## Rb2AgHoF6 in I4/m, fixed Rb2NaHoF6 cell
CAM-B3LYP results
theoretical Eg: 7.9 eV

## NbS2, nanosheet, uniaxially strained in-plane by -1%, normal to a shortest lattice vector
GFN1-xTB (tight binding) results
theoretical Eg: 0.0 eV